First-principles data

Task: estimate the r²SCAN+rVV10 result for a neutral S vacancy in PtS2 [R-3m] (S-rich).
Answer: formation enthalpy 2.08 eV

Q: What does r²SCAN+rVV10 give for the (114) surface of Mg4TeSe2S [P-4m2] (ending in Mg2Se over TeS, from the bulk band edges)?
A: The ionisation energy is 5.82 eV.

Task: estimate the DFT-r2SCAN result for a (010) slab of Ba8Al10O5(BO3)12 [P-1, No. 2] (top layer half a layer of Ba2O2, then half a layer of Ba2O2 and B).
Answer: energy of occupied surface states above the valence band maximum 0.71 eV, unoccupied surface-state position below the conduction band edge 1.07 eV and mean tensile surface stress (τ11 + τ22)/2 1.2 N/m

Q: What does DFT-r2SCAN give for a (110) slab of Na2UTeO7 [Ama2, No. 40] (top layer O, then O and O, from the bulk band edges)?
A: The ionisation energy is 6.97 eV.